Simulation summary

HSE06 run on Ni2PdCo3 (110) surface (P4/mmm), 7.1 Å slab (remark: doubtful: it includes the strain energy of another functional's geometry) finished: surface energy = 1.27 J/m2
EAM (force field) run on TiPdNiAl (F-43m), (110) surface, 10.6 Å film finished: surface energy = 1.31 J/m2
MACE-MPA-0 (machine-learned potential) run on ordered Sr0.5Ca0.5S (I41/amd) finished: elastic constant C44 = 29.97 GPa, highest zone-centre vibration of the computed cell = 217.1 cm⁻¹, Poisson's ratio (Hill average) = 0.228, longitudinal speed of sound in a polycrystal = 5.733 km/s, transverse speed of sound in a polycrystal = 3.404 km/s, elastic Debye temperature = 380.5 K
HSE06 run on Mn6SiGeC2 (I-42m) (remark: doubtful) finished: theoretical band gap = 0.00 eV
PBEsol run on VTi3S8 (Immm) finished: volume = 18.4 Å³/atom
HSE06 run on RhInO3 perovskite (001) surface, 10.5 Å slab finished: theoretical smallest direct gap = 2.237 eV
r2SCAN run on Fr4K2I5Cl (P-3m1) finished: volume = 52.8 Å³/atom
OFR2 run on FeRuSrO6 (P312) (remark: doubtful: the moment doesn't fit the electron count, so bands are partly filled on this k-mesh) finished: largest spin moment on one atom = 2.060 μB
GFN1-xTB (tight binding) run on Si2C (Cm), B substituting for C (site 1 of 4), 1 in 12 finished: density of states within about 0.4 eV of the Fermi level = 0.112 states/eV per atom
HSE06 run on Zr2Si (I4/mmm), (100) surface, 3.9 Å film finished: work function = 3.45 eV
r2SCAN run on Cu3MnSr2Ge4 (C222), Ba_Sr center, sublattice concentration 1/6 finished: lattice constant a = 6.034 Å, lattice constant b = 6.048 Å, lattice constant c = 10.47 Å, mean distance from the doped site to its 16 nearest neighbours = 3.358 Å, change in volume per atom = 1.433 %
r2SCAN run on VZr4CN4 (110) surface (I4mm), 4.5 Å slab finished: net magnetic moment = 0.20 μB/atom
PBEsol run on Al4Ni2ScCa (010) surface (Amm2), 10.0 Å slab finished: work function = 4.03 eV
PBEsol run on La3ZnN, (11-20) film, about 11 Å thick (on the ordered crystal's own axes), with Nd for the outermost La finished: net magnetic moment = 0.51 μB/atom
PBEsol run on SrPdP (I41md) finished: bulk modulus = 86 GPa
HISS run on caesium borohydride (CsBH4) (F-43m) finished: theoretical smallest direct gap = 7.492 eV
MS-PBEl run on CaY2Au3 (P4/mmm) finished: density of states within about 0.4 eV of the Fermi level = 0.559 states/eV per atom
PET-OMat-S (machine-learned potential) run on Ga4Al3N7 (R3m) finished: elastic constant C44 = 99.70 GPa, Poisson's ratio (Hill average) = 0.235, Vickers hardness (empirical estimate) = 17.18 GPa
PBEsol run on Ag3Mg, (0001) film, about 7 Å thick, with copper in place of the outermost silver finished: mean distance to the nearest neighbour = 2.667 Å, height between the outermost atoms = 4.614 Å, distance from a replaced site to the nearest atom of the rest of the film = 2.585 Å
PBEsol+DMFT run on Sn2Pd3Au2 (C2/m), Ga_Au center, sublattice concentration 1/8 finished: largest lasting moment of a d shell in the paramagnet = 0.016 μB, largest instantaneous moment of a d shell = 0.676 μB
HSE06+D3(BJ) run on HgTi2Cl4 (P-1), S_Cl center (site 2 of 2), sublattice concentration 1/16 (remark: doubtful: the cells may be in different spin or electronic states, so their differences needn't come from the stated change) finished: theoretical widest gap near the Fermi level = 1.184 eV, theoretical gap between filled and empty levels = 1.184 eV
r2SCAN+SOC run on AgPd4Ca2Sb3 (P-4m2), In_Pd center (site 1 of 3), 25% In doping finished: density of states within about 0.4 eV of the Fermi level = 0.328 states/eV per atom
r2SCAN run on Sn3Pb4S7 (Imm2), Sn_S^{×} center (site 3 of 7), supercell size: 28 atoms finished: mean outward shift of the defect site's first shell of neighbours = 0.044 Å, largest shift of a host atom = 0.282 Å
PBEsol run on Au2LaCa2 (P4/mbm) finished: theoretical band gap = 0.00 eV